DFT results

NH2/NH-terminated β-Si3N4(0001) (6.0 and 6.0 nm⁻², respectively), reaction N-H* + SiMe2(OMe)2 → N-SiMe2(OMe)* + MeOH (first ligand exchange), 1.50 nm² cell by r2SCAN+rVV10 -> length of the newly formed Si–N bond in the product 1.70 Å